DFT-r2SCAN run on C12HNF10 in C2 finished: r2SCAN-calculated gap in the absence of spin-orbit effects = 2.93 eV
DFT-r2SCAN run on Ca2SSe in P4/mmm finished: r2SCAN-calculated gap in the absence of spin-orbit effects = 2.64 eV
DFT-r2SCAN run on PbS2O3 in Pbca finished: r2SCAN-calculated gap in the absence of spin-orbit effects = 4.03 eV
DFT-r2SCAN run on HgBeS2 in I-42d finished: r2SCAN-calculated gap in the absence of spin-orbit effects = 1.89 eV